Simulation summary

Within DFT-HSE06, indium aluminum gallium oxide (InAl₂GaO₆) (R3) (remark: doubtful: it includes the strain energy of another functional's geometry) is found to have a formation energy referenced to the R3 phases of InAl₃O₆ and InGa₃O₆ of 11.99 meV per atom.